We ran r2SCAN+rVV10 on BaGdAgS3 (space group #63) and found that its mean vibrational wavenumber of the Ag sublattice is 95 cm-1, its mean vibrational wavenumber of the Ba sublattice is 82 cm-1, its mean vibrational wavenumber of the Gd sublattice is 105 cm-1 and its mean vibrational wavenumber of the S sublattice is 221 cm-1.

We ran r2SCAN on Ca3FeN3 (space group #176) and found that its mean vibrational wavenumber of the Ca sublattice is 202 cm-1, its mean vibrational wavenumber of the Fe sublattice is 294 cm-1 and its mean vibrational wavenumber of the N sublattice is 404 cm-1.

We ran r2SCAN+rVV10 on CsYZnTe3 (space group Cmcm) and found that its mean vibrational wavenumber of the Cs sublattice is 55 cm-1, its mean vibrational wavenumber of the Y sublattice is 128 cm-1, its mean vibrational wavenumber of the Zn sublattice is 127 cm-1 and its mean vibrational wavenumber of the Te sublattice is 99 cm-1.

When SrP2O6 (space group #14) is calculated with r2SCAN, the mean vibrational wavenumber of the Sr sublattice is 125 cm-1, the mean vibrational wavenumber of the P sublattice is 637 cm-1 and the mean vibrational wavenumber of the O sublattice is 521 cm-1.